Simulation summary

formula & system & method & remark & ⁶⁹Ga quadrupolar coupling constant C$_{Q}$ [MHz] & site spin magnetisation (Voronoi-cell integration) [electrons] \\
\hline
wurtzite GaN & F-Al pair (FN–AlGa), charge +1, spin 1/2, about Cs symmetry, nucleus: Ga with 3 N at 1.89 to 1.91 Å, 3.4 Å from the atom with the most spin, mean of 2 alike & PBEsol on HSE06 geometries & this charge is never the stable one & 77.2 & 0.059 \\